aluminium nitride (AlN), H(i)-Y(Al) associate, charge -1, atom: Al with 1 H at 1.76 Å and 4 N at 1.88 to 1.96 Å, 1.8 Å from the defect by r2SCAN meta-GGA -> Al Bader charge q (ground state) 2.41 e, Δq_Bader(Al) relative to the pristine bulk 0.01 e
amorphous Al2O3 with 7.2 OH per nm², surface Al atom (bonded to 5 O, and to O of the adsorbate; 1.9 Å below the adsorbate-free surface's top heavy atom) beside intact adsorbed Si(OEt)4, coverage 0.45 per nm² by r²SCAN on r²SCAN+rVV10 geometries (remark: one small patch, and a learned potential made the glass; the surface is metastable, as it has a lower form) -> ground-state q_Bader(Al) 2.52 e, q_Bader(Al) with the core hole (hole charge included) 2.96 e
cobalt disilicide (CoSi2) in Fm-3m, no. 225, (111) cleavage with Al replacing Si atoms at the fracture plane, fluorite structure, Al sheet at 2.05 nm⁻², i.e. 1/4 per planar primitive cell, no net charge, cut through the 1.53 Å interlayer gap, Si outermost on both fracture faces, Al present before cleaving by r2SCAN meta-GGA -> Bader charge on Al 2.11 e, shortest aluminum-cobalt distance 2.359 angstrom, out-of-plane expansion at the sheet 0.01 angstrom
clean Al(111), surface Al atom (bonded to 8 Al, and to N of the adsorbate; level with the adsorbate-free surface's top heavy atom; one of 2 alike) beside the adsorbed product of the step N2H4 → NHNH2* + H* (N2H4 dissociates at a bond to H), adsorption density 0.91 nm⁻² by r²SCAN on r²SCAN+rVV10 geometries (remark: the product may have lower forms) -> ground-state q_Bader(Al) 0.42 e, q_Bader(Al) with the core hole (hole charge included) -0.89 e, spread of initial-state Al 2p3/2 binding-energy shifts over like sites (maximum minus minimum) 0.05 eV